Within GGA-PBEsol, the band of the antisymmetric C-H stretch of CH3 bonded to N (the higher in wavenumber of 2 such; 3 modes per cell) at the reacting site before the step O-Hf(C5H5)(NMe2)2* → O-HfH(C5H5)(NMe2)* + MeN=CH2 (earlier: HfCp(NMe2)3 binds at O-H and loses NMe2 as HNMe2) on α-cristobalite SiO₂(101) surface with 4.9 single silanol groups per nm² (simulation cell of 1.6 nm²) (remark: such values missed their lab check in r2SCAN+rVV10) is found to have an intensity-weighted harmonic frequency ΣI_iω_i/ΣI_i of 3026 cm-1.
Within r2SCAN+rVV10, the band of the Si-H stretch of SiH bonded to three Si (3 modes per cell) at the reacting site after the step SiHCl3(g) → SiHCl2* + Cl* (at two bonded surface atoms (bare Si and bare Si)) on otherwise H-terminated Si(110) (simulation cell of 1.3 nm²) (remark: the product may have lower forms) is found to have an intensity-weighted harmonic frequency ΣI_iω_i/ΣI_i of 2180 cm-1, a 0→1 transition wavenumber (Morse oscillator estimate) of 2101 cm-1 and a harmonic frequency ω of the deuterated analog (D for H) of 1567 cm-1.
The Hᵢ defect in β-gallium(III) oxide (space group C2/m) (charge +1, Cs symmetry, local vibrational mode: the 3rd highest of 3, a bend or wag of H across its bond to O) was studied in r²SCAN, where its harmonic frequency ω equals 1367 cm-1, its harmonic vibrational frequency of the deuterated defect (H → D) equals 987 cm-1 and its harmonic LVM frequency with one ¹⁶O located 1.06 Å from the defect H replaced by ¹⁸O equals 1366 cm-1.
Within r2SCAN+rVV10, the band of the rock of NH3 bonded to Ga (mixed with the rock of NH2 bonded to Ga; wag of NH2 bonded to Ga; the lower in wavenumber of 2 such; 5 modes per cell) on GaN(0001) with NH₂ and NH₃ coadsorbed in a 3:1 ratio and occupying all top-layer Ga sites (simulation cell of 1.0 nm²) (remark: the slab has an unscreened polarization field) is found to have an intensity-weighted harmonic frequency ΣI_iω_i/ΣI_i of 884 cm-1 and a harmonic frequency ω of the deuterated analog (D for H) of 657 cm-1.